First-principles data

* LiCdB₂ (P-6m2), 3 + 3 superlattice: GGA-PBEsol density 4.839 g/cm³, mean distance to the nearest neighbour 2.017 Å, lattice constant c 9.762 Å, mean distance from Cd to its 3 nearest neighbours 2.428 Å